{"compound": "dimer-reconstructed Si(100)-(2×1) surface with each dimer atom capped by one Cl", "system": "etch step (*Si)GeCl3 + Cl(g) → *Si• + GeCl4(g) (Cl• breaking the last Ge-Si back bond, from the Ge side; once the site has reacted with 2 Cl2; Ge in place of the reacting Si atom), 1.18 nm² slab cell", "method": "HSE06-D3(BJ)//r2SCAN+rVV10 with a ωB97M-V cluster correction", "remark": "r2SCAN+rVV10 missed its lab check on barriers; a lower path may exist; includes the strain of a crowded layer; semilocal DFT tends to lower or remove radicals' barriers", "E(TS) − E(adsorbed state) [eV]": 0.58}